Computed values

[vdW-DF3-opt1] ScTi₃ (space group P6₃/mmc), Tiᵢ⁰ center, 24-atom simulation cell, Ti-rich chemical potentials (remark: doubtful: it includes the strain energy of another functional's geometry): ΔEf = 1.68 eV
[r2SCAN meta-GGA] BaNi₃Zn₂ (space group P6/mmm), V(Zn)⁰ center, 36-atom supercell, elemental reference states: ΔEf = 1.52 eV
[DFT (PBEsol)] VCo₇ (space group P6̄m2), neutral vanadium-on-Co antisite defect (site 2 of 3), 24-atom simulation cell, V-rich chemical potentials (remark: doubtful): ΔEf = -0.11 eV
[HSE06 hybrid DFT] LaRuNAs (space group P4/nmm), neutral N vacancy, 32-atom cell, from the pure elements (remark: doubtful: it includes the strain energy of another functional's geometry): ΔEf = 1.10 eV